Simulation summary

triclinic Ga2Sn4BiAs [P1, no. 1] | DFT-LDA (remark: doubtful: it includes the strain energy of another functional's geometry) | formation energy: 0.04 eV/atom
triclinic CaGaAlSe3Te [P1, no. 1] | N12 | formation energy: -0.87 eV/atom
triclinic C8H6CrSe4 [P-1, no. 2] | DFT-LDA (remark: doubtful: it includes the strain energy of another functional's geometry) | formation energy: 0.49 eV/atom
trigonal Mo2Ta2S3Te5 [P3m1, no. 156] | rVV10 | formation energy: -0.45 eV/atom
NbMnAl [P63/mmc], spins ferromagnetic | DFT (PBEsol) | formation energy: -0.16 eV/atom
cubic CuFe5Se8 [F-43m, no. 216] | AM05 (remark: doubtful: it includes the strain energy of another functional's geometry) | formation energy: -0.25 eV/atom
TiNbTe [P4/nmm] | rev-vdW-DF2 | formation energy: -0.45 eV/atom
RuAuF6 [R-3] | DFT (PBEsol) | formation energy: -1.37 eV/atom
cubic NbWMo2 [Fm-3m, no. 225] | MACE-MPA-0 (machine-learned potential) | formation energy: -0.10 eV/atom
CsCl-type YP | RPA@r²SCAN | formation energy: -1.23 eV/atom; vs expt.: YP (NaCl type, Fm-3m): formation enthalpy = -73.7 kcal/mol
hexagonal V3CoN2 [P63/mmc, no. 194] | SevenNet-0 (machine-learned potential) | formation energy: -0.78 eV/atom
orthorhombic TaGeW2Si2 [Amm2, no. 38] | hybrid DFT (HSE06) | formation energy: 0.15 eV/atom
orthorhombic HfRhGe [Pnma, no. 62] | r²SCAN+rVV10 | formation energy: -0.96 eV/atom
Zr4NiPd3P4 [Fmm2] | SOGGA11 (remark: doubtful: it includes the strain energy of another functional's geometry) | formation energy: -0.70 eV/atom
Re2O2BrCl3 [C2] | rev-vdW-DF2 | formation energy: -0.98 eV/atom
rhombohedral SrTl2MoWO8 [R3m, no. 160] | DFT (PBEsol) | formation energy: -2.05 eV/atom
PtCo4Ni3 [Pmm2] | hybrid DFT (HSE06) | formation energy: -0.18 eV/atom
Cu9AuSn2 [P4/mmm] | BLYP (remark: doubtful: it includes the strain energy of another functional's geometry) | formation energy: 0.18 eV/atom
trigonal CaMgHg2Al2 [P-3m1, no. 164] | DFT-LDA (remark: doubtful: it includes the strain energy of another functional's geometry) | formation energy: -0.46 eV/atom
trigonal NbRe2S4Se2 [P3m1, no. 156] | rev-vdW-DF2 | formation energy: -0.53 eV/atom
trigonal BaAl2Sn2O8 [P-3, no. 147] | hybrid DFT (HSE06) (remark: doubtful: it includes the strain energy of another functional's geometry) | formation energy: -2.40 eV/atom
Co3NiGa2 [P-3m1] | BEEF-vdW | formation energy: -0.15 eV/atom
orthorhombic ordered PbS0.2Te0.8 [Imm2, no. 44] | DFT (r2SCAN) | formation energy: -0.52 eV/atom
rhombohedral MnPt2Zn [R-3m, no. 166] | SOGGA11 (remark: doubtful: it includes the strain energy of another functional's geometry) | formation energy: -0.44 eV/atom
tetragonal LaScOS2 [P4/nmm, no. 129] | DFT (PBEsol) | formation energy: -2.52 eV/atom
monoclinic InHfZr4N4 [Cm, no. 8] | revTPSS (remark: doubtful: it includes the strain energy of another functional's geometry) | formation energy: -0.95 eV/atom
rhombohedral CdLa2MnO6 [R3, no. 146], R3-ordered, unlike-pair fraction 43% | hybrid DFT (HSE06) | formation energy: -2.45 eV/atom
cubic UCoSb [F-43m, no. 216] | BEEF-vdW (remark: doubtful) | formation energy: -0.34 eV/atom
trigonal ZrW4Se10 [P-3m1, no. 164] | DFT-LDA (remark: doubtful: it includes the strain energy of another functional's geometry) | formation energy: -0.44 eV/atom
rhombohedral Bi2S2Se [R-3m, no. 166] | rev-vdW-DF2 | formation energy: -0.42 eV/atom
rhombohedral YCo2NiGa4 [R-3m, no. 166] | DFT (PBEsol) | formation energy: -0.44 eV/atom
cubic CsMnI3 [Pm-3m, no. 221] | DFT (PBEsol) | formation energy: -1.02 eV/atom